Computed values

calcite CaCO3 [R-3c]
functional: DFT-PBE
remark: doubtful: it includes the strain energy of another functional's geometry
formation energy: -2.30 eV/atom
observed: formation enthalpy -1206.9 kJ/mol (limestone (calcite), 298.15 K)

CsTlClI [P4mm]
functional: PET-OMat-S+D3(BJ) (machine-learned potential)
formation energy: -1.52 eV/atom

Ag₅Al [P2/m]
functional: PET-MAD-S 1.6 (machine-learned potential)
formation energy: 0.00 eV/atom

CaIn2Si2 [P4mm]
functional: PET-OMat-S (machine-learned potential)
formation energy: 0.06 eV/atom

Bi₂ScAlO₆ [R3]
functional: DFT-PBE
remark: doubtful: it includes the strain energy of another functional's geometry
formation energy: -2.22 eV/atom

BiInSe₃ [C2/m], freestanding sheet, 1 layer
functional: optB88-vdW
remark: doubtful: it includes the strain energy of another functional's geometry
formation energy: -0.38 eV/atom

ScSbGe2Se5 [P3m1]
functional: rVV10
formation energy: -0.64 eV/atom

RbFe₂Bi₂ [I4/mmm]
functional: DFT-PBEsol
formation energy: 0.11 eV/atom

FeNi₅Ga₂N₂ [I4/mmm]
functional: PET-OMat-S (machine-learned potential)
formation energy: -0.17 eV/atom

HfWO₄ [Cmmm]
functional: DFT-PBEsol
formation energy: -2.60 eV/atom

CaHgAs [P6̄2m]
functional: DFT-PBE
formation energy: -0.62 eV/atom

CdZn₃Se₄ [P4̄3m]
functional: DFT-PBE
formation energy: -0.67 eV/atom

TaMoTeSe₃, freestanding sheet
functional: PBEsol+SOC
remark: doubtful: it includes the strain energy of another functional's geometry
formation energy: -0.62 eV/atom

CdAu3P6 [C2]
functional: SevenNet-l3i5 (machine-learned potential)
formation energy: -0.12 eV/atom

zinc-blende indium phosphide [F4̄3m]
functional: DFT-PBEsol
formation energy: -0.21 eV/atom
observed: formation enthalpy -22 kcal/mol

Y5Sc3In4N12 [I-4m2]
functional: r²SCAN+rVV10
formation energy: -1.37 eV/atom